Calculated properties

At the r2SCAN+rVV10 with HSE06 band edges level, a MgF2 (101)/PtF4 (110) stack, lattice match 3 shows a valence band lineup (MgF2 measured from PtF4) of -1.68 eV and a conduction band lineup (MgF2 measured from PtF4) of 4.65 eV.
According to r2SCAN+rVV10 with HSE06 band edges, a CaMg2N2 (10-11)/Na3AgO2 (011) stack has a valence band lineup (CaMg2N2 measured from Na3AgO2) of 1.11 eV and a conduction band lineup (CaMg2N2 measured from Na3AgO2) of 2.12 eV.
At the r2SCAN+rVV10 with HSE06 band edges level, a K2MgH4 (001)/trigonal La2O3 (0001) stack shows a valence band lineup (K2MgH4 measured from La2O3) of 1.48 eV and a conduction band lineup (K2MgH4 measured from La2O3) of 0.811 eV.
According to r2SCAN+rVV10 with HSE06 band edges, a ScAlCO (01-12)/SnO2 (110) stack has a valence band lineup (ScAlCO measured from SnO2) of 3.44 eV and a conduction band lineup (ScAlCO measured from SnO2) of 1.75 eV.
At the r2SCAN+rVV10 with HSE06 band edges level, R-3c AlF3(10-14) on Cmcm Sr2Ta2O7(010) shows a valence band lineup (AlF3 measured from Sr2Ta2O7) of -1.83 eV and a conduction band lineup (AlF3 measured from Sr2Ta2O7) of 4.55 eV.
According to r2SCAN+rVV10 with HSE06 band edges, a Si (100)/RbLaO2 (0001) stack, lattice match 3 has a valence band lineup (Si measured from RbLaO2) of 0.497 eV and a conduction band lineup (Si measured from RbLaO2) of -3.13 eV.
At the r2SCAN+rVV10 with HSE06 band edges level, a WSe2 (0001)/MgH2 (110) stack shows a valence band lineup (WSe2 measured from MgH2) of 2.14 eV and a conduction band lineup (WSe2 measured from MgH2) of -1.32 eV.
At the r2SCAN+rVV10 with HSE06 band edges level, R-3m Ba3As2O8(0001) on F-43m AlAs(110) shows a valence band lineup (Ba3As2O8 measured from AlAs) of -0.225 eV and a conduction band lineup (Ba3As2O8 measured from AlAs) of 4.06 eV.